Computed values

Compound; System; Method; Remark; Forward-barrier shift from zero-point motion with hydrogen [eV]; Zero-point vibrational energy (ZPVE) correction to the forward barrier height, deuterium case [eV]; ΔE_ZPE,rev (H) [eV]; ZPE correction to the reverse activation energy (D) [eV]; Zero-point energy correction to the reaction energy, with hydrogen [eV]; Difference in zero-point energy between products and reactants, with deuterium [eV]
near-interface Si dangling bond with two C and one N back-bonds at nitrided SiO₂ on 4H-SiC(112̄0); 0.6 Å into the 4H-SiC from interface 2, total charge 0, reaction: Si-H + HF → Si-F + H2; r2SCAN; "one path at one site in one model; only H's modes are counted; not checked against measurements"; -0.117; -0.083; -0.062; -0.044; -0.056; -0.039
a Ga dangling bond (backed by three N) near the interface of Si3N4 on the polar faces of Al0.25Ga0.75N; 0.6 Å into the Al0.25Ga0.75N from interface 1, the metal face, (0001), of Al0.25Ga0.75N against Si3N4, total charge +1, reaction: Ga-H + H on an anion → bare Ga + H2; r2SCAN; "one path at one site in one model; only H's modes are counted; not checked against measurements"; -0.134; -0.095; -0.017; -0.012; -0.116; -0.082
dangling-bond center P2O≡In• near the interface between HfO₂ and an In-terminated InP(001) substrate; 0.9 Å into the InP from interface 2, the lower cation-terminated (001) face of InP against HfO2, total charge +1, reaction: In-H + H on an anion → bare In + H2; r2SCAN; "one path at one site in one model; the start is hardly a minimum; only H's modes are counted; not checked against measurements"; -0.081; -0.057; -0.012; -0.009; -0.069; -0.049
an O vacancy near the interface of SiO2 on Si(001) (model 2); 1.4 Å into the amorphous SiO2 from interface 1, total charge 0, reaction: Si-Si + H2O → Si-OH + H-Si; r2SCAN; "one path at one site in one model; the reactants have a lower arrangement; only H's modes are counted, with one too many at the saddle; not checked against measurements"; -0.080; -0.056; 0.013; 0.009; -0.093; -0.066
silicon dangling bond back-bonded to three nitrogen atoms near the interface of Si₃N₄ on polar GaN faces; 1.0 Å into the amorphous Si3N4 from interface 2, the N face, (000-1), of GaN against Si3N4, total charge 0, reaction: Si• + H2 → Si-H + H; r2SCAN; "one path at one site in one model; the products have a lower arrangement; only H's modes are counted; not checked against measurements"; -0.151; -0.107; -0.059; -0.042; -0.092; -0.065
regular Al-O bond near the interface of Al2O3 on cation-terminated In0.5Ga0.5As(001); 1.3 Å into the amorphous Al2O3 from interface 1, the upper cation-terminated (001) face of In0.5Ga0.5As against Al2O3, total charge 0, reaction: Al-O + H2O → Al-OH + H-O; r2SCAN; "one path at one site in one model; the bonds that change differ from those named; an end point may not be fully relaxed; may include a change elsewhere in the stack; the path dips below its start; only H's modes are counted; not checked against measurements"; -0.144; -0.102; -0.127; -0.090; -0.017; -0.012
V_O near the a-Al₂O₃/a-In₃GaZn₂O₈ interface; 0.4 Å into the amorphous In3GaZn2O8 from interface 1, total charge +2, reaction: H in the O vacancy + H on a nearby anion → the vacancy + H2; r2SCAN; "one path at one site in one model; only H's modes are counted; not checked against measurements"; -0.158; -0.112; -0.053; -0.037; -0.106; -0.075
V_O near the a-Al₂O₃/a-InGaZnO₄ interface; 0.4 Å into the amorphous Al2O3 from interface 2, total charge +2, reaction: H in the O vacancy + H on a nearby anion → the vacancy + H2; r2SCAN; "one path at one site in one model; only H's modes are counted, with one too many at the saddle; not checked against measurements"; -0.125; -0.088; -0.021; -0.015; -0.103; -0.073
V_O near the a-HfO₂/a-SiO₂ interface; 0.3 Å into the amorphous HfO2 from interface 1, total charge +1, reaction: H in the O vacancy → the vacancy + H on a nearby anion; r2SCAN; "one path at one site in one model; the products have a lower arrangement; only H's modes are counted, with one too many at the saddle; not checked against measurements"; -0.062; -0.044; -0.098; -0.070; 0.037; 0.026
threefold-coordinated C atom with one dangling bond and three Si neighbours, near the interface between Al₂O₃ and 4H-SiC(0001); 1.0 Å into the 4H-SiC from interface 2, the C face, (000-1), of 4H-SiC against Al2O3, total charge 0, reaction: among the atoms of C• + H2, a step that breaks C-H and Al-H and forms C-H, Al-H and Al-H; r2SCAN; "one path at one site in one model; a more direct path may be much lower; an end point may not be fully relaxed; more than one step, with one saddle converged; the path dips below its start; only H's modes are counted; the same calculation in HSE06 missed its lab check"; -0.073; -0.051; -0.115; -0.081; 0.043; 0.030
a Ge dangling bond (backed by two Ge and one O) near the interface of GeO2 on Ge(001); 0.9 Å into the Ge from interface 1, total charge 0, reaction: Ge• + H2 → Ge-H + H; r2SCAN; "one path at one site in one model; the released atom ends up bonded, not free; only H's modes are counted; not checked against measurements"; -0.158; -0.112; -0.160; -0.113; 0.002; 0.001
V_O near the interfaces of a HfO₂/SiO₂ bilayer on Si(001); 0.3 Å into the Si from interface 1, the upper (001) face of Si against SiO2, total charge 0, reaction: Si-Si + H2O → Si-OH + H-Si; r2SCAN; "one path at one site in one model; only H's modes are counted; not checked against measurements"; -0.169; -0.120; -0.061; -0.043; -0.108; -0.076
an O vacancy near the interface of amorphous SiO2 on amorphous InGaZnO4 (model 2); 5.3 Å into the amorphous SiO2 from interface 2, total charge +1, reaction: among the atoms of Si-H-Si, a step that breaks O-Si and Si-H and forms Si-Si and O-H; r2SCAN; "one path at one site in one model; a more direct path may be much lower; an end point may not be fully relaxed; may include a change elsewhere in the stack; more than one step, with one saddle converged; the path dips below its start; the products have a lower arrangement; only H's modes are counted; not checked against measurements"; -0.084; -0.060; -0.135; -0.095; 0.050; 0.036
Si(001)/Si₂N₂O system; Si dangling bond (backed by three Si, a centre of the Pb family) near the interface, 0.8 Å into the Si from interface 1, total charge 0, reaction: Si-H + H2O → Si-OH + H2; r2SCAN; "one path at one site in one model; the bonds that change differ from those named; only H's modes are counted; not checked against measurements"; -0.058; -0.041; 0.082; 0.058; -0.141; -0.099
a Ge dangling bond (backed by two Si and one Ge) near the interface of SiO2 on relaxed Si0.25Ge0.75(001); 0.9 Å into the Si0.25Ge0.75 from interface 1, total charge +1, reaction: Ge-H + H in a bond of the channel → bare Ge + H2; r2SCAN; "one path at one site in one model; only H's modes are counted; the same calculation in HSE06 missed its lab check"; -0.128; -0.090; -0.084; -0.060; -0.044; -0.031
regular O atom near the a-HfO₂/a-InGa₃Zn₂O₈ interface; 6.3 Å into the amorphous InGa3Zn2O8 from interface 2, total charge +1, reaction: O-H → H on another O, sought towards the channel's middle; r2SCAN; "one path at one site in one model; the start is hardly a minimum; the reactants have a lower arrangement; the products have a lower arrangement; only H's modes are counted, with one too many at the saddle; not checked against measurements"; -0.016; -0.011; -0.027; -0.019; 0.011; 0.008